DFT results

Formula	Space group	Functional	Remark	E_f [eV/atom]
LiBiS₃	R3̄c, No. 167	r2SCAN meta-GGA	doubtful: it includes the strain energy of another functional's geometry	-0.23